Within r2SCAN, the (012) surface of Pt3NiSi4 (space group P2_1/m) (remark: on (012), next to Si) is found to have an energy of H2S's fragments side by side in r2SCAN of -2.14 eV.

Within r2SCAN, CuPd2Ti (space group Pmmn) is found to have a volume of 14.1 Å³ per atom.

The (10-1) surface of Th4GeSb3 (space group P2/c) was studied in BEEF-vdW, on RPBE's structures, where its adsorption energy of N by BEEF-vdW equals -1.22 eV.

NbCr2O8 (space group C2/m) was studied in r2SCAN+rVV10, where its density equals 3.61 g/cm³, its energy above competing phases equals 52 meV/atom, its cohesive energy equals 5.48 eV/atom and its states at Fermi level equals 0.18 per eV per atom.

Sc6Cu2O (space group P21/c) was studied in r2SCAN, where its bulk modulus equals 87 GPa.

YBCO (Ba2YCu3O7) was studied in r2SCAN+rVV10, where its largest atomic moment equals 0.40 μB, its magnetisation equals 0.00 T, its size of the spin polarisation at Fermi level equals 0.00 % and its lead of parallel spins over the best other order equals -25 meV per magnetic atom.

Within r2SCAN, against HSE06's band edges, a H interstitial in orthorhombic GaLaO3 (space group Pnma) is found to have a defect's donor level, below the conduction-band bottom of 1.20 eV, a defect's deepest level, from the nearer band edge of 1.20 eV, a defect's acceptor level, above the valence-band top of 4.21 eV and a formation energy of interstitial H⁺ at the valence-band top of -1.34 eV.

SnY2Se (space group Cmcm) was studied in r2SCAN, where its shear modulus equals 40 GPa and its Young's modulus equals 101 GPa.

Within r2SCAN, GaAu3Y (space group Pnma) is found to have a formation energy of -0.63 eV per atom.

GaV8 (space group I4/mmm) was studied in r2SCAN, where its net magnetic moment equals 0.00 μB per atom.

Within r2SCAN+rVV10, LaZn3Ge (space group Cmcm) is found to have a net magnetic moment of 0.00 μB per atom.

Within r2SCAN, ZrZnN2 (space group Pna2_1) is found to have a formation energy of -1.06 eV per atom.

PbBi2Se4 (space group R-3m) was studied in vdW-DF-cx, where its formation energy equals -0.43 eV per atom.

Within r2SCAN, a neutral Ti vacancy in layered Ti3Li2O7 is found to have a change of the net moment by a vacancy of 0.00 μB.

Within PBEsol, B2 AlIr (space group Pm-3m) is found to have a volume of 13.4 Å³ per atom.

The (0001) surface of Pd12Ca2Ge7 (space group P-6) (slab: large) was studied in r2SCAN, where its adsorption energy of S by r2SCAN equals -1.362 eV.

ZnMg2Se2S (space group Cmc2_1) was studied in r2SCAN+rVV10, where its bulk modulus equals 59 GPa.

Rh5Sc6 (space group I4/mmm) was studied in r2SCAN, where its shear modulus equals 57 GPa and its Young's modulus equals 150 GPa.

Within r2SCAN, Zr5Sn3S (space group P63/mcm) is found to have an elongation of the equilibrium shape of 1, a flatness of the equilibrium shape of 1.21, a share of the equilibrium shape on its main form of face of 50.3 %, a mean surface energy of the equilibrium shape of 1.55 J/m², a formation energy of a 5 nm particle of -0.730 eV per atom and a sphericity of the equilibrium shape of 0.96.

V2CP MAX phase was studied in r2SCAN, where its shear modulus equals 163 GPa and its Young's modulus equals 399 GPa.

Within r2SCAN, GaMg2CuSe4 (space group I-4) is found to have a shear modulus of 23 GPa and a Young's modulus of 60 GPa.

The (111) surface of InZn2Zr (space group P4/mmm) was studied in RPBE, where its adsorption energy of O by RPBE equals -1.31 eV, its adsorption energy of CO by RPBE equals -1.31 eV and its adsorption energy of O less that of CO by RPBE equals 0.00 eV.

Cd2HgS3 (space group Cc) was studied in r2SCAN, where its bulk modulus equals 60 GPa.

Cs2Ba2C3O9 (space group I2_13) was studied in r2SCAN, where its volume equals 17.4 Å³ per atom.